{"compound": "monoclinic Zn₅CdSTe₃Se₂", "space_group": "Cm, #8", "method": "hybrid DFT (HSE06)", "mean separation ⟨d⟩ between selenium and its 4 closest neighbors [Å]": 2.526, "mean separation ⟨d⟩ between tellurium and its 4 closest neighbors [Å]": 2.679}
{"compound": "monoclinic Li₂SiSe₂S", "space_group": "Cc, #9", "method": "hybrid DFT (HSE06)", "mean separation ⟨d⟩ between selenium and its 4 closest neighbors [Å]": 2.486, "mean separation ⟨d⟩ between sulfur and its 4 closest neighbors [Å]": 2.329}
{"compound": "orthorhombic GaInCu₂Se₂S₂", "space_group": "Fmm2, #42", "method": "DFT (r2SCAN)", "mean separation ⟨d⟩ between selenium and its 4 closest neighbors [Å]": 2.467}
{"compound": "monoclinic VCu₂LiSe₂S₂", "space_group": "P2, #3", "method": "hybrid DFT (HSE06)", "mean separation ⟨d⟩ between selenium and its 4 closest neighbors [Å]": 2.435, "mean separation ⟨d⟩ between sulfur and its 4 closest neighbors [Å]": 2.299}
{"compound": "orthorhombic GaCd₂AgSe₂S₂", "space_group": "Fmm2, #42", "method": "DFT (r2SCAN)", "mean separation ⟨d⟩ between selenium and its 4 closest neighbors [Å]": 2.589}
{"compound": "monoclinic Cd₄STeSe₂", "space_group": "Pc, #7", "method": "hybrid DFT (HSE06)", "mean separation ⟨d⟩ between selenium and its 4 closest neighbors [Å]": 2.667, "mean separation ⟨d⟩ between tellurium and its 4 closest neighbors [Å]": 2.821}
{"compound": "orthorhombic Mg₄STeSe₂", "space_group": "Amm2, #38", "method": "hybrid DFT (HSE06)", "mean separation ⟨d⟩ between selenium and its 4 closest neighbors [Å]": 2.592}
{"compound": "NaCd2GaSe2S2", "space_group": "Fmm2", "method": "DFT (r2SCAN)", "mean separation ⟨d⟩ between selenium and its 4 closest neighbors [Å]": 2.631}